1. Mn$_2$Pd$_6$Cu [P4$_2$/mnm, tetragonal], (301) surface plane: DFT-r2SCAN surface energy per unit area 1.53 J m-2
2. Ni2In-type Zr$_2$Al, (10$\bar{1}$2) surface plane: r²SCAN+rVV10 surface energy per unit area 2.04 J m-2
3. V5CAs3 [P63/mcm], (11-22) surface: DFT-r2SCAN surface energy per unit area 1.15 J m-2
4. Eu11Zn6Sb12 [C2/m], (001) surface: r²SCAN+rVV10 surface energy per unit area 0.66 J m-2
5. TiV3C2As2 [P3m1], (10-10) surface: DFT-r2SCAN surface energy per unit area 1.78 J m-2
6. Hf$_6$Ni$_8$Be$_{15}$ [Fm$\bar{3}$m, cubic], (100) surface plane, spin-restricted: DFT-r2SCAN surface energy per unit area 2.41 J m-2
7. double perovskite Ca$_2$CrWO$_6$, (11$\bar{3}$) surface plane: DFT-r2SCAN surface energy per unit area 1.26 J m-2
8. Ag$_4$Hg$_3$Sn$_2$Se$_9$ [P1, triclinic], (101) surface plane: r²SCAN+rVV10 surface energy per unit area 0.37 J m-2
9. cadmium metatantalate [Pbcn, orthorhombic], (310) surface plane: r²SCAN+rVV10 surface energy per unit area 1.30 J m-2
10. Ba2CuScO4 [P4/mmm], (110) surface: DFT-r2SCAN surface energy per unit area 0.91 J m-2
11. Ti$_2$MoIr [Fm$\bar{3}$m, cubic], (331) surface plane: r²SCAN+rVV10 surface energy per unit area 3.18 J m-2
12. antiperovskite Sc3AlC [Pm-3m], (100) surface: DFT-PBEsol surface energy per unit area 1.56 J m-2
13. MoSi2-type Hf$_2$Cu, (103) surface plane: DFT-r2SCAN surface energy per unit area 1.95 J m-2
14. Pr2NdSi2 [P4/mbm], (301) surface: DFT-r2SCAN surface energy per unit area 1.08 J m-2
15. CuMg$_2$GaSe$_4$ [I$\bar{4}$2m, tetragonal], (102) surface plane: DFT-r2SCAN surface energy per unit area 0.50 J m-2
16. LaPt$_2$Al$_3$ [P6/mmm, hexagonal], (20$\bar{2}$1) surface plane: DFT-r2SCAN surface energy per unit area 1.41 J m-2
17. Ta$_2$Mo$_5$ [R$\bar{3}$m, rhombohedral], (02$\bar{2}$1) surface plane: DFT-r2SCAN surface energy per unit area 3.39 J m-2
18. ScNbB3 [Cmcm], (131) surface: DFT-r2SCAN surface energy per unit area 2.72 J m-2
19. Zr2Te3 [R-3], (2-1-13) surface: r²SCAN+rVV10 surface energy per unit area 0.67 J m-2
20. lanthanum orthoantimonate [P2$_1$/c, monoclinic], (012) surface plane: r²SCAN+rVV10 surface energy per unit area 1.24 J m-2
21. Ag$_8$Zn$_3$NiSc$_4$F$_{28}$ [P$\bar{1}$, triclinic], (011) surface plane: DFT-r2SCAN surface energy per unit area 0.48 J m-2
22. Ti$_4$Pb [I4/m, tetragonal], (100) surface plane: DFT-r2SCAN surface energy per unit area 1.58 J m-2
23. Sn$_7$VO$_{16}$ [Immm, orthorhombic], (110) surface plane: DFT-r2SCAN (remark: may be polar) surface energy per unit area 1.38 J m-2
24. Sc$_7$SbS$_5$ [Cmcm, orthorhombic], (130) surface plane: DFT-r2SCAN surface energy per unit area 0.72 J m-2